Simulation summary

Within r2SCAN meta-GGA, a Ga atom (bonded to 4 O; 2.56 Å from the defect) at interstitial H (charge -1; as H on metal; nearest metals Zn at 1.6 Å, Zn at 1.8 Å, Ga at 2.6 Å, Zn at 2.7 Å and In at 3.2 Å) in a-InGaZnO4 (remark: not checked against measurements; a learned potential made the glass; usually not the lowest form at this charge; without the cell's charged background, about 0.2 eV higher per unit of positive charge; with the core hole its sign may differ) is found to have a Ga 1s binding energy shift in the initial-state approximation, relative to the Ga mean in the pristine film of -0.15 eV and an initial-state Ga 1s core-level shift (CLS) from the same atom's binding energy in the pristine structure of -0.05 eV.